DFT results

formula, symmetry, case, functional, remark, result
tetragonal Sr3Fe2O4F2, I4/mmm, -, r²SCAN+rVV10, -, density of states within about 0.4 eV of the Fermi level 0.267 states/eV per atom; spin polarisation near the Fermi level -70.52 %; largest spin moment on one atom 3.387 μB
orthorhombic TaNbAsO7F, Amm2, on the lattice of TaNbSbO7F, AM05, -, density of states within about 0.4 eV of the Fermi level 0.216 states/eV per atom
trigonal Sc3TeS2, P-3m1, at 3 GPa, rev-vdW-DF2, -, density of states within about 0.4 eV of the Fermi level 0.586 states/eV per atom
AgAuIn4, Ama2, -, DFT-PBEsol, doubtful, density of states within about 0.4 eV of the Fermi level 0.327 states/eV per atom
hexagonal W3ReS8, P-6m2, -, GFN1-xTB (tight binding), doubtful: it relaxed to a cell whose proportions differ from the given one's by over 8%, density of states within about 0.4 eV of the Fermi level 0.204 states/eV per atom
trigonal MoSn4S8Se2, P3m1, -, DFT-HSE06, -, density of states within about 0.4 eV of the Fermi level 0.086 states/eV per atom
SrAu2BiF8, P-1, -, DFT-r2SCAN, -, density of states within about 0.4 eV of the Fermi level 0.433 states/eV per atom
tetragonal Ta8Ru3Mg, P4/mmm, -, DFT-r2SCAN, -, density of states within about 0.4 eV of the Fermi level 0.783 states/eV per atom; shear modulus (Hill average) 56.80 GPa; Young's modulus (Hill average) 155.2 GPa; elastic constant C11 262.2 GPa; elastic constant C12 231.2 GPa; elastic constant C13 150.8 GPa
trigonal GeIn4STe6, P-3m1, -, optB88-vdW, -, density of states within about 0.4 eV of the Fermi level 0.353 states/eV per atom
orthorhombic Pt7Ni5, Pmm2, -2% biaxial strain in the (010) plane, HSE12, -, density of states within about 0.4 eV of the Fermi level 0.298 states/eV per atom; spin polarisation near the Fermi level -7.62 %; largest spin moment on one atom 1.413 μB
monoclinic HfTaO4, C2/m, -, DFT-PBEsol, -, density of states within about 0.4 eV of the Fermi level 0.249 states/eV per atom
monoclinic Nb12O29, C2/m, "+1.6% biaxial strain in the (100) plane, other dimensions held", DFT (LDA), -, density of states within about 0.4 eV of the Fermi level 0.173 states/eV per atom
FePdSb, P4/nmm, spins parallel, DFT-r2SCAN, -, density of states within about 0.4 eV of the Fermi level 0.604 states/eV per atom; spin polarisation near the Fermi level -40.05 %; largest spin moment on one atom 3.042 μB
Mo3VSe4Te4, Pm, -4.5% uniaxial strain along [010], r²SCAN+rVV10, -, "density of states within about 0.4 eV of the Fermi level 0.372 states/eV per atom; energy relative to the unstrained cell 19.58 meV/atom; uniaxial stress, positive in tension -5.938 GPa"
trigonal Mn2Co3Ga, P-3m1, -, PBEsol+SOC, -, "density of states within about 0.4 eV of the Fermi level 0.723 states/eV per atom; largest spin moment on one atom 2.650 μB; largest orbital moment on one atom, in size 0.032 μB"
InCr4NiSe8, F-43m, -, DFT (LDA), doubtful, density of states within about 0.4 eV of the Fermi level 0.414 states/eV per atom; spin polarisation near the Fermi level 71.05 %; largest spin moment on one atom 3.192 μB